DFT results

At the DFT-LDA level, ZrN (P63/mmc) (-0.5% biaxial strain in the (11-20) plane) shows an electronic DOS in a window of about ±0.2 eV centered on the Fermi energy of 0.254 states/eV per atom, an energy difference ΔE with respect to the unstrained lattice of 1.017 meV/atom and an average in-plane stress (tensile positive) of -2.969 GPa.
At the DFT (PBEsol) level, Mn2CoNi (P2/m, #10) ((001) biaxial strain, ε = -1.2%) shows an electronic DOS in a window of about ±0.2 eV centered on the Fermi energy of 1.564 states/eV per atom, a mean Fermi velocity ⟨v_F⟩ of 2.671 10⁵ m/s, an energy difference ΔE with respect to the unstrained lattice of 6.267 meV/atom and an average in-plane stress (tensile positive) of -8.530 GPa.
According to r2SCAN meta-GGA, TiTaNbN3 (Imm2, #44) ((010) biaxial strain, ε = +2.4%) has an electronic DOS in a window of about ±0.2 eV centered on the Fermi energy of 0.320 states/eV per atom, an energy difference ΔE with respect to the unstrained lattice of 21.26 meV/atom and an average in-plane stress (tensile positive) of 13.54 GPa.
At the DFT (PBEsol) level, ordered W0.5Mo0.5 (Cmmm, #65) shows an electronic DOS in a window of about ±0.2 eV centered on the Fermi energy of 0.541 states/eV per atom.
According to DFT (PBEsol), MnPtNi6 (Fm-3m, #225) (uniaxially strained by -0.75% along [001]) has an electronic DOS in a window of about ±0.2 eV centered on the Fermi energy of 1.228 states/eV per atom, a max. atomic spin moment m_s of 3.421 Bohr magnetons, an energy difference ΔE with respect to the unstrained lattice of 0.341 meV/atom and a uniaxial stress (tension positive) of -1.259 GPa.
At the LDA (VWN) level, IrRu3 (Cmmm, #65) (P = 4 GPa) shows an electronic DOS in a window of about ±0.2 eV centered on the Fermi energy of 1.770 states/eV per atom, a mean Fermi velocity ⟨v_F⟩ of 3.504 10⁵ m/s, an electron spin polarization in an energy window around E_F of -5.02 % and a max. atomic spin moment m_s of 0.480 Bohr magnetons.
At the DFT-LDA level, rock-salt SiC (Fm-3m) shows an electronic DOS in a window of about ±0.2 eV centered on the Fermi energy of 0.163 states/eV per atom and a mean Fermi velocity ⟨v_F⟩ of 4.953 10⁵ m/s.
At the DFT-LDA level, La2Co3Cu3 (Pmmm, #47) (remark: doubtful) shows an electronic DOS in a window of about ±0.2 eV centered on the Fermi energy of 0.619 states/eV per atom.